Computed values

When wolframite-type MgWO4 is calculated with AMSET without the carriers' screening of phonons (r²SCAN's bands fitted to HSE06's, with spin-orbit coupling), the AMSET-calculated electron mobility μe at 900 K is 0.0 cm2/V·s, the maximum n-type power factor at 900 K (AMSET) is 1.6 μW/(cm K²), the Seebeck coefficient calculated with AMSET at 900 K and an electron concentration of 10¹⁹ cm⁻³ is -580 μV/K, the zT_max (n-type, 900 K, assumed κ_lat) is 0.14, the electron drift mobility along the second-best axis at T = 900 K from AMSET is 0.0 cm2/V·s and the polar optical phonon scattering rate of electrons in the pure crystal at 900 K is 1004.2 per ps.

We ran DFT-r2SCAN on hexagonal SrCe2N3 (strontium cerium nitride) in No. 194 and found that its crystal density is 6.67 g/cm³, its E_hull (compound itself excluded from the hull) is 13 meV per atom, its cohesion energy is 5.50 eV atom⁻¹ and its density of states at the Fermi energy is 0.76 per eV per atom.